{"formula": "orthorhombic Fe3Mn3Ge2", "sg": "Pmmn, No. 59", "case": "(2,2) superlattice", "xc": "PET-OMat-S (machine-learned potential)", "ΔHf [eV per atom]": -0.1}
{"formula": "trigonal Al2AuKO4", "sg": "P-3m1, No. 164", "case": "(2,2) superlattice", "xc": "r2SCAN meta-GGA", "hole effective mass mh* harmonically averaged over directions [m_0]": 4.197}
{"formula": "tetragonal PdHf", "sg": "P4/nmm, No. 129", "xc": "LDA (VWN)", "remark": "doubtful: the average over energy may be far from the value at the Fermi level itself, and can even change the other way", "density of electronic states g(E) within roughly 0.4 eV on either side of the Fermi level [states/eV per atom]": 0.922}
{"formula": "monoclinic HgZnBa2O4", "sg": "P21/m, No. 11", "case": "(2,2) superlattice", "xc": "r2SCAN meta-GGA", "strong-absorption edge at α = 10 × 10⁴ cm⁻¹ [eV]": 3.599, "reflectance R at λ = 589 nm [%]": 10.67, "real part of the complex refractive index at 589 nm": 1.970, "extinction coefficient at 589 nm": 0.000, "real part of the complex refractive index at 193 nm": 2.031, "extinction coefficient at 193 nm": 1.315}